Computed values

LDA run on orthorhombic HfNbN2 [Pmm2] (remark: doubtful: it includes the strain energy of another functional's geometry) finished: formation energy = -1.90 eV/atom
r2SCAN run on tetragonal IrPt2Sn [P4/mmm] (remark: without LO-TO splitting) finished: highest zone-center phonon frequency = 187 cm-1
MACE-MPA-0 (machine-learned potential) run on rhombohedral Ca2MgN6C6O6 [R-3] finished: bulk modulus = 82 GPa
PBEsol run on tetragonal ordered AlP0.5As0.5 [P-4m2], ε_[001] = +2.4%, uniaxial finished: volume = 21.8 Å³/atom
PET-MAD-S 1.6 (machine-learned potential) run on rock-salt scandium nitride, +4.5% strain along the [111] axis, no transverse cell relaxation finished: energy relative to the unstrained cell = 29.16 meV/atom, uniaxial stress, positive in tension = 18.01 GPa
r2SCAN run on orthorhombic Na2AgCl3 [Immm], biaxially strained by -2% in the (001) plane finished: energy relative to the unstrained cell = 2.965 meV/atom, mean in-plane stress, positive in tension = -1.106 GPa
HSE06 run on orthorhombic silver hexathiohypodiphosphate [Imm2], cell parameters taken from Ag2AsS3 (remark: doubtful: it relaxed to a cell whose proportions differ from the given one's by over 8%) finished: calculated band gap = 0.00 eV
PBEsol run on trigonal MgAs2O6 [P-31m], ε_[11-20] = -0.8%, uniaxial (remark: without LO-TO splitting) finished: highest zone-center phonon frequency = 729 cm-1
r2SCAN+rVV10 run on Mg3Hg2Se5 [R3m] finished: mean electron effective mass = 0.10 m_e
PBEsol run on cubic AgYScAl [F-43m] finished: formation energy = -0.36 eV/atom
r2SCAN run on tetragonal Si3CGe2 [I-4m2], -3.6% strain along the [110] axis, no transverse cell relaxation finished: lowest optical phonon at the zone centre (negative if imaginary) = 94.40 cm⁻¹
PBEsol run on rhombohedral ordered Cd0.75Zn0.25Se [R3m] finished: formation energy = -0.57 eV/atom
r2SCAN run on tetragonal La2ScInN4 [P4/mmm], cell parameters taken from Y2ScInN4 finished: mean distance to the nearest neighbour = 2.373 Å, mean distance from the La site to its 6 nearest neighbours = 2.380 Å
LDA run on Ca2IrInN [P4/mmm] finished: density of states within about 0.4 eV of the Fermi level = 0.455 states/eV per atom
PBEsol run on monoclinic Ag2FeInO4 [C2/m] finished: formation energy = -0.91 eV/atom
r2SCAN run on L10 PtPd [P4/mmm] finished: phonon-limited resistivity at 300 K = 9.6 μΩ cm
r2SCAN run on SnSiO4 [C2221] (remark: doubtful) finished: hole mass (harmonic mean over directions) = 3.936 m_e
r2SCAN run on Ta2WRu [Fm-3m] finished: volume = 16.2 Å³/atom
r2SCANh run on monoclinic magnesium metavanadate [C2/m], -2.4% (010) biaxial strain, out-of-plane dimension fixed finished: calculated band gap = 4.03 eV
WC run on monoclinic IrSbP [P2_1/c] (remark: doubtful: it includes the strain energy of another functional's geometry) finished: formation energy = -0.60 eV/atom
vdW-DF3-opt1 run on BaSr7Si16 [Pm] (remark: doubtful: it includes the strain energy of another functional's geometry) finished: energy of mixing from BaSi2 and SrSi2 in the Pnma structure = 11.48 meV/atom
PET-MAD-S 1.6 (machine-learned potential) run on InGaB2As4 [Amm2] finished: bulk modulus = 86 GPa
TM run on Sc2Se [P4/nmm] finished: density of states within about 0.2 eV of the Fermi level = 0.803 states/eV per atom
PBEsol run on tetragonal Ti5SiMo2Ru4 [I4/mmm] finished: density of states within about 0.4 eV of the Fermi level = 0.645 states/eV per atom, shear modulus (Hill average) = 96.20 GPa, Young's modulus (Hill average) = 252.5 GPa, highest zone-centre vibration of the computed cell = 373.8 cm⁻¹, energy of mixing from Ti3MoRu2 and Si3MoRu2 in the P4/mmm structure = -35.46 meV/atom, Poisson's ratio (Hill average) = 0.312
MS-B86bl run on orthorhombic Sc2ZrIn [Pmmm] finished: volume = 23.4 Å³/atom
DD-r2SCANH run on monoclinic ordered TlCl0.4Br0.6 [C2/m] finished: calculated band gap = 3.72 eV
PBEsol run on MgBe3S2Te2 [Amm2] finished: hole mass (harmonic mean over directions) = 0.419 m_e, shear modulus (Hill average) = 31.36 GPa, Young's modulus (Hill average) = 80.06 GPa, Poisson's ratio (Hill average) = 0.276, longitudinal speed of sound in a polycrystal = 5.128 km/s
r2SCAN+rVV10 run on trigonal GeBi4Te7 [P-3m1], ε_[11-20] = -2.4%, uniaxial finished: lattice constant c = 24.66 Å, density = 7.516 g/cm³, mean distance to the nearest neighbour = 3.043 Å, shortest distance from Te to its first shell of neighbours = 2.985 Å, longest distance from Te to its first shell of neighbours = 3.260 Å, mean transverse strain = 0.771 %; vs expt.: unstrained GeBi4Te7 (GeSb4Te7 type, trigonal, P-3m1): c = 24.11 Å; unstrained GeBi4Te7 (trigonal, P-3m1): density = 7.638 g/cm³ (from X-ray cell)
HSE06 run on monoclinic mercury(II) cyanamide [P2_1/c], ε_[001] = +2.4%, uniaxial finished: calculated smallest direct gap = 3.472 eV
LDA run on InSbS3 [C2/m], +1% biaxial strain in the (100) plane finished: energy relative to the unstrained cell = 1.526 meV/atom, mean in-plane stress, positive in tension = 1.040 GPa
MACE-MPA-0 (machine-learned potential) run on tetragonal Mg2PbSiP4 [I-4] finished: volume = 24.2 Å³/atom
PBEsol run on trigonal Pt7Ni2 [P-31m], +2.4% (11-20) biaxial strain, out-of-plane dimension fixed finished: lowest optical phonon at the zone centre (negative if imaginary) = 56.51 cm⁻¹